{"formula": "ordered AlAs0.75Sb0.25", "sg": "I212121, orthorhombic", "case": "S dopant on a Sb site (SSb), 1 in every 4 substituted", "xc": "HSE06", "remark": "doubtful", "net spin magnetisation per cell [Bohr magnetons]": 0.000, "maximum site-projected spin moment [Bohr magnetons]": 0.000}
{"formula": "Ta2VO6", "sg": "P42/mnm", "case": "Hf substituting for V, 1 in 4", "xc": "r2SCAN+rVV10", "remark": "not the ground state", "net spin magnetisation per cell [Bohr magnetons]": 11, "maximum site-projected spin moment [Bohr magnetons]": 2.212}
{"formula": "trirutile nickel tantalate", "case": "Rh dopant on a Ni site (RhNi), 1 in every 4 substituted", "xc": "PBEsol", "net spin magnetisation per cell [Bohr magnetons]": 5.01, "maximum site-projected spin moment [Bohr magnetons]": 1.443}
{"formula": "cubic stannous telluride", "case": "W dopant on a Sn site (WSn), 1 in every 16 substituted", "xc": "r2SCAN+rVV10", "net spin magnetisation per cell [Bohr magnetons]": 3.927, "maximum site-projected spin moment [Bohr magnetons]": 2.473}
{"formula": "In2YKBr6", "sg": "R3, rhombohedral", "case": "neutral Y on the In site (YIn) (site 2 of 2), 30-site supercell", "xc": "LDA", "remark": "doubtful: the moment doesn't fit the electron count, so bands are partly filled on this k-mesh", "net spin magnetisation per cell [Bohr magnetons]": 1.72, "maximum site-projected spin moment [Bohr magnetons]": 0.278}
{"formula": "BiNiAsO5", "sg": "P-1, triclinic", "case": "Co dopant on a Ni site (CoNi), 1 in every 4 substituted", "xc": "r2SCAN", "net spin magnetisation per cell [Bohr magnetons]": 9, "maximum site-projected spin moment [Bohr magnetons]": 2.636}
{"formula": "CsMnCl3", "sg": "Pm-3m", "case": "neutral Cl-on-Mn antisite, 30-atom cell", "xc": "r2SCAN", "net spin magnetisation per cell [Bohr magnetons]": 2, "maximum site-projected spin moment [Bohr magnetons]": 4.461}
{"formula": "CrFe2O5", "sg": "C2/c, monoclinic", "case": "neutral vacant O site (VO) (next to 1 Cr and 3 Fe), 48-site supercell", "xc": "HSE06", "remark": "doubtful: the cells may be in different spin or electronic states, so their differences needn't come from the stated change", "net spin magnetisation per cell [Bohr magnetons]": 2, "maximum site-projected spin moment [Bohr magnetons]": 2.605}